DFT results

When a Ba_La center (15-fold site) in La2 Sn1 Zn5 (P21/m, monoclinic) (1 in 8) is calculated with DFT-r2SCAN, the substitution energy is 1.39 eV.
When a Na_Cu center in Cd1 Cu2 Sn1 Te4 (I-42m, tetragonal) (1 in 8) is calculated with r2SCAN+D3(BJ)+SOC, the substitution energy is -1.13 eV.
When a B_P center in Mg1 Ni1 P1 (P63/mmc, hexagonal) (1 in 8) is calculated with DFT-HSE06 (remark: doubtful), the substitution energy is 2.07 eV.
We ran DFT-PBEsol on a Mn_Hf center in Hf1 Rh6 Ti1 (P4/mmm, tetragonal) (1 in 4) and found that its substitution energy is 2.60 eV.
We ran DFT-r2SCAN on a Ti_Ta center (site 1 of 2) in Mo1 Ta4 W5 (P4/mmm, tetragonal) (1 in 16) and found that its substitution energy is 0.43 eV.
We ran vdW-DF2 on a Zr_Pt center (site 1 of 3) in Pt1 S1 (P42/m, tetragonal) (1 in 16) (remark: doubtful: it includes the strain energy of another functional's geometry) and found that its substitution energy is -2.20 eV.
We ran DFT-PBEsol on a Pt_Pd center (site 1 of 2) in TiAl3-type Pd3In (I4/mmm, tetragonal) (1 in 24) and found that its substitution energy is 0.18 eV.
When a Co_Pt center (next to 3 Hf, 1 In and 8 Pt) in Hf1 In1 Pt4 (P21/m, monoclinic) (1 in 16) is calculated with DFT-HSE06 (remark: doubtful: it includes the strain energy of another functional's geometry), the substitution energy is 0.69 eV.
We ran optB88-vdW on an O_P center (site 2 of 4) in Ga1 In4 P4 Sb1 (Cm, monoclinic) (1 in 12) (remark: doubtful: it includes the strain energy of another functional's geometry) and found that its substitution energy is -1.27 eV.
We ran DFT-r2SCAN on a Fe_Ta center in C15 TaCr2 (1 in 8) and found that its substitution energy is 1.27 eV.
When a Se_Br center (site 1 of 2) in Br1 I1 Li2 (Cm, monoclinic) (1 in 12) is calculated with r2SCAN+rVV10 (remark: doubtful: it includes the strain energy of another functional's geometry), the substitution energy is 2.95 eV.
We ran DFT-r2SCAN on vanadium at the Cd position in stannite Cu2CdSiTe4 (I-42m, tetragonal) (1 in 4) (remark: doubtful: the run may have ended in a false, metastable or unconverged electronic or spin state) and found that its substitution energy is 0.88 eV.